Calculated properties

Q: What does r2SCAN give for the CoFe2Ge (100) surface [F-43m] (top layer a half-occupied layer of FeGe, then FeCo)?
A: The isotropic surface stress f (tensile positive) is 3.3 N/m.

Task: estimate the r2SCAN+rVV10 result for the SnPb3Te4 (110) surface [P4/mmm] (top layer SnPb3Te4, then SnPb3Te4).
Answer: isotropic surface stress f (tensile positive) 0.0 N/m

Q: What does r2SCAN give for the (100) surface of Th3Si2 [P4/mbm] (ending in Th over Si)?
A: The isotropic surface stress f (tensile positive) is 0.8 N/m.

Q: What does r2SCAN give for the (001) surface plane of rubidium fluorosulfite (RbSO2F) [P21/m] (top layer F, then S)?
A: The isotropic surface stress f (tensile positive) is 0.1 N/m.